Task: estimate the hybrid DFT (HSE06) result for ScZn3GaSe6 [R3m].
Answer: V/N 24 A^3/atom

Task: estimate the DFT (r2SCAN) result for AgMnInS3 [P1] (biaxial ε∥ = +2%, (001) plane).
Answer: V/N 24 A^3/atom